Calculated properties

ZrSiC<sub>2</sub> [No. 160], at 10 GPa; DFT-PBEsol; calculated E<sub>gap</sub>: 0.90 eV
rock-salt BaTe [Fm-3m], +0.75% uniaxial strain along [110]; DFT-PBEsol; calculated smallest direct gap: 1.769 eV
WRuSi [No. 216]; DFT-PBEsol; volume: 16.0 Å3/atom
TaNbN [No. 156]; SevenNet-l3i5 (machine-learned potential); volume: 13.7 Å3/atom